With r2SCAN+rVV10, we obtain for AsH₃ at the H-terminated 4H-SiC(0001) surface, one H atom per topmost Si (adsorbed as the whole molecule, 1.02 per square nanometre) a shortest non-bonded adsorbate As to surface H distance of 2.95 Å and a largest As-H bond length change upon adsorption of 0.002 Å.
With r2SCAN+rVV10, we obtain for AsH₃ on mono-H-terminated Ge(100)-(2×1), both dimer atoms carrying one H each (adsorbed as the whole molecule, 0.78 per square nanometre) a shortest non-bonded adsorbate As to surface H distance of 2.93 Å and a largest As-H bond length change upon adsorption of 0.005 Å.